{"compound": "Mg8PdPt2", "space_group": "C2/m", "method": "DFT-r2SCAN", "weight loss as magnesium in the first decomposition step [%]": 3.5}
{"compound": "Ge2MgRh", "space_group": "Cmcm", "method": "DFT-r2SCAN", "weight loss as magnesium in the first decomposition step [%]": 8.9}
{"compound": "AgMg4Pt2", "space_group": "R-3m", "method": "DFT-r2SCAN", "weight loss as magnesium in the first decomposition step [%]": 2.0}